With DFT-HSE06, we obtain for a Ti-for-Al substitution complexed with a Zn-for-Al substitution in aluminum nitride (AlN) (charge -1, spin 1/2, about Cs symmetry, nucleus: N with 2 Al at 1.84 Å, 1 Ti at 1.90 Å and 1 Zn at 2.05 Å, 1.9 Å from the atom with the most spin) a smallest-magnitude principal value of the ¹⁴N hyperfine tensor of -3.17 MHz, a ¹⁴N A-tensor eigenvalue of intermediate magnitude of -3.27 MHz, a largest-magnitude principal component of the nitrogen-14 hyperfine interaction of -4.48 MHz and a core contribution to A_iso(¹⁴N) of 1.18 MHz.